First-principles data

Calculations on Lu$_2$In$_3$Ga$_3$N$_8$ (P3m1, No. 156) (with the lattice vectors of Sc$_2$In$_3$Ga$_3$N$_8$) with PET-MAD-S 1.6 (machine-learned potential) yield a lowest optical phonon at the zone centre (negative if imaginary) of 28.71 cm⁻¹.
With hybrid DFT (HSE06), we obtain for WC-type TaC a lowest optical phonon at the zone centre (negative if imaginary) of 504.6 cm⁻¹.
Calculations on Mg2Cd3Te5 (I-4m2) (+2.4% uniaxial strain along [100], other dimensions held) with DFT (PBEsol) yield a lowest optical phonon at the zone centre (negative if imaginary) of 28.92 cm⁻¹.
With PET-OMat-S (machine-learned potential), we obtain for NbVB$_2$ (Pmc2$_1$, No. 26) a lowest optical phonon at the zone centre (negative if imaginary) of 211.8 cm⁻¹.
With PET-OMat-S (machine-learned potential), we obtain for W2Au3Zn (P4/mmm) a lowest optical phonon at the zone centre (negative if imaginary) of 45.11 cm⁻¹.
Calculations on Ga$_2$Si$_2$O$_7$ (C2/m, No. 12) (with the lattice vectors of Al$_2$Si$_2$O$_7$) with DFT (r2SCAN) yield a lowest optical phonon at the zone centre (negative if imaginary) of -69.33 cm⁻¹, a mean electronic relative permittivity of 3.174 and a long-wavelength refractive index (mean over directions) of 1.782.
Calculations on In$_2$Al$_5$As$_4$P$_3$ (R3m, No. 160) with DFT (PBEsol) yield a lowest optical phonon at the zone centre (negative if imaginary) of 32.96 cm⁻¹.
With DFT (r2SCAN), we obtain for MgIn2SnAs4 (I-42m) (+1% biaxial strain in the (001) plane) a lowest optical phonon at the zone centre (negative if imaginary) of 61.97 cm⁻¹.
With DFT (PBEsol), we obtain for YPt$_2$Cu (I4/mmm, No. 139) a lowest optical phonon at the zone centre (negative if imaginary) of 97.91 cm⁻¹, a resistivity from phonons at 300 K (in the basal plane) of 9.856 μΩ cm, a resistivity from phonons at 300 K (along c) of 9.896 μΩ cm, an electron-phonon coupling constant λ of 0.191 and an electrons' mean free path at 300 K of 15.87 nm.
Calculations on Cs$_2$GeCl$_5$I (I4mm, No. 107) ((110) biaxial strain, ε = -0.75%) with DFT (r2SCAN) yield a lowest optical phonon at the zone centre (negative if imaginary) of 38.49 cm⁻¹, a mean electronic relative permittivity of 3.076 and a long-wavelength refractive index (mean over directions) of 1.754.
Calculations on HfZrZn$_2$ (P4mm, No. 99) with PET-OMAD-S (machine-learned potential) yield a lowest optical phonon at the zone centre (negative if imaginary) of 99.65 cm⁻¹.
With hybrid DFT (HSE06), we obtain for W$_4$AlGe (I422, No. 97) (with the lattice vectors of Ta$_4$AlGe) a lowest optical phonon at the zone centre (negative if imaginary) of 57.28 cm⁻¹.
With DFT (PBEsol), we obtain for LaYPS (R3m, No. 160) a lowest optical phonon at the zone centre (negative if imaginary) of 124.5 cm⁻¹, a resistivity from phonons at 300 K (in the basal plane) of 15.61 μΩ cm, a resistivity from phonons at 300 K (along c) of 14.24 μΩ cm, an electron-phonon coupling constant λ of 0.250 and an electrons' mean free path at 300 K of 11.59 nm.
Calculations on NbTaSi2C4 (P3m1) with DFT (r2SCAN) yield a lowest optical phonon at the zone centre (negative if imaginary) of 82.35 cm⁻¹.
Calculations on Li2HgSnSeTe3 (Cm) (+2.4% uniaxial strain along [010]) with hybrid DFT (HSE06) yield a lowest optical phonon at the zone centre (negative if imaginary) of 35.76 cm⁻¹.
Calculations on Sc$_4$TiVNi$_6$ (C2/m, No. 12) (with the lattice vectors of Sc$_4$TiVPd$_6$) with DFT (PBEsol) yield a lowest optical phonon at the zone centre (negative if imaginary) of -84.22 cm⁻¹.
Calculations on Ti$_4$NO (P2/m, No. 10) with DFT (PBEsol) yield a lowest optical phonon at the zone centre (negative if imaginary) of 163.3 cm⁻¹.
Calculations on BaSrPdAg (Amm2) (-1% biaxial strain in the (001) plane) with DFT (PBEsol) yield a lowest optical phonon at the zone centre (negative if imaginary) of 64.48 cm⁻¹.
Calculations on IrAuIn$_2$ (Fm$\bar{3}$m, No. 225) with PET-MAD-S 1.6 (machine-learned potential) yield a lowest optical phonon at the zone centre (negative if imaginary) of 61.47 cm⁻¹.
With hybrid DFT (HSE06), we obtain for NiAg$_2$Sn$_2$ (P$\bar{6}$m2, No. 187) (with the lattice vectors of NiCu$_2$Sn$_2$) a lowest optical phonon at the zone centre (negative if imaginary) of 95.59 cm⁻¹.
Calculations on AsBr2ISr3 (P4/mmm) with DFT-LDA yield a lowest optical phonon at the zone centre (negative if imaginary) of -32.70 cm⁻¹.
With rVV10, we obtain for InGaS$_2$ (R3m, No. 160) (uniaxial strain ε = +0.5% along [0001]) a lowest optical phonon at the zone centre (negative if imaginary) of 21.56 cm⁻¹.
Calculations on SrPtPdZn (R3m, No. 160) with DFT (PBEsol) yield a lowest optical phonon at the zone centre (negative if imaginary) of 74.78 cm⁻¹.
Calculations on Ce$_4$Mn$_4$SiGe$_3$ (I4mm, No. 107) with DFT (PBEsol) yield a lowest optical phonon at the zone centre (negative if imaginary) of 69.46 cm⁻¹.